Computed values

Task: estimate the r2SCAN+rVV10 result for the reaction Ru(EtCp)2 → C14H17Ru* + H* (by C-H scission; Ru(EtCp)2 = bis(ethylcyclopentadienyl)ruthenium) at a full inhibitor layer of 1-hexene (bound by BuCHCH2 → C6H11* + ½ H2; 4.4 per nm²), less one molecule per cell, on clean Ru(0001) (cell footprint 1.57 nm²) (remark: not checked against measurements; an unconfirmed saddle).
Answer: ΔE‡ relative to the separated reactants -0.21 eV, activation barrier from the adsorbed state 0.79 eV and shift of the transition-state energy by the inhibitor, inhibited less uninhibited surface, each at its best site 2.08 eV

Q: What does rev-vdW-DF2//r2SCAN+rVV10 give for the reaction [C2H5S]* + Ru(EtCp)2 → EtCp* + [C2H5S]Ru(EtCp) (Ru(EtCp)2 = bis(ethylcyclopentadienyl)ruthenium) at a full inhibitor layer of diethyl disulfide (bound by Et2S2 → 2 C2H5S*; 2.8 per nm²), less one molecule per cell, on clean (100) surface of TiN (cell footprint 1.78 nm²) (remark: not checked against measurements; from a constrained structure, not a true saddle; the constraint may raise the top)?
A: The ΔE‡ relative to the separated reactants is 2.02 eV and the activation barrier from the adsorbed state is 2.71 eV.